First-principles data

MnSi3U (space group I4mm, #107) / DFT-r2SCAN (remark: the magnetic order is undecided) / magnetic moment: 0.25 μB/atom
KSbTeO6 (space group Imma) / DFT-r2SCAN / magnetic moment: 0.00 μB/atom
I6LaNa3 (space group C2, #5) / r2SCAN+rVV10 / magnetic moment: 0.00 μB/atom
Sc3Ni9In4 (space group Pm-3m) / DFT-r2SCAN / magnetic moment: 0.00 μB/atom
Li4AgCl5 (space group I4/m) / DFT-r2SCAN / magnetic moment: 0.00 μB/atom
KNi4SeTe2 (space group P4/mmm, #123) / DFT-r2SCAN / magnetic moment: 0.00 μB/atom
BaMnSb2 (space group Imm2, #44) / r2SCAN+rVV10 / magnetic moment: 0.00 μB/atom
Rb5LiO2S (space group P4/mmm) / r2SCAN+rVV10 / magnetic moment: 0.00 μB/atom
Cd2I2S (space group P3m1, #156) / r2SCAN+D3 / magnetic moment: 0.00 μB/atom
Ca3N2 (space group R-3c) / DFT-r2SCAN / magnetic moment: 0.00 μB/atom
BaBeO4Si (space group P6_3, #173) / DFT-PBE / magnetic moment: 0.00 μB/atom
RhSn4 (space group R-3m, #166) / DFT-PBE / magnetic moment: 0.00 μB/atom
AlBeCsF6 (space group P2_1/m, #11) / DFT-r2SCAN / magnetic moment: 0.00 μB/atom
K2O3Po (space group Cm, #8) / DFT-HSE06 / magnetic moment: 0.00 μB/atom
AlCeCu2Ni2 (space group Cmmm, #65) / DFT-r2SCAN (remark: the magnetic order is undecided) / magnetic moment: 0.00 μB/atom
B7ReW (space group P-3m1, #164) / DFT-r2SCAN / magnetic moment: 0.00 μB/atom
CsMnO4V (space group R-3m, #166) / PBE+U / magnetic moment: 0.00 μB/atom
CsCl-type muriate of potash / r2SCAN+rVV10 / magnetic moment: 0.00 μB/atom
PdSCl (space group C2/m) / rev-vdW-DF2 / magnetic moment: 0.00 μB/atom
Al2Li3O12P3 (space group C2, #5) / DFT-r2SCAN / magnetic moment: 0.00 μB/atom
strontium diiodide (space group Fm-3m, #225) / DFT-PBE / magnetic moment: 0.00 μB/atom
Mn3O8Ti3 (space group C2/m, #12) / r2SCAN+U (remark: the magnetic order is undecided) / magnetic moment: 0.21 μB/atom
BrSSc (space group Pmmn, #59) / DFT-PBE / magnetic moment: 0.00 μB/atom
KNaTe (space group Pnma, #62) / DFT-PBE / magnetic moment: 0.00 μB/atom
MnN4Sc2Ta (space group Cmcm, #63) / DFT-r2SCAN / magnetic moment: 0.00 μB/atom
CaMgSn2Sr2 (space group P2_1/m, #11) / DFT-HSE06 / magnetic moment: 0.00 μB/atom
Co6NiPt (space group P-6m2, #187) / DFT-r2SCAN / magnetic moment: 1.51 μB/atom
BiCuI4 (space group Imma) / DFT-HSE06 / magnetic moment: 0.00 μB/atom
B2 HfCo (space group Pm-3m) / r2SCAN+rVV10 / magnetic moment: 0.48 μB/atom
tungsten(IV) telluride (space group Pnma, #62) / DFT-r2SCAN / magnetic moment: 0.00 μB/atom
As2Ba2Ca2O (space group I4/mmm, #139) / r2SCAN+rVV10 / magnetic moment: 0.00 μB/atom
CrO4Ru (space group Cmmm, #65) / r2SCAN+U / magnetic moment: 0.03 μB/atom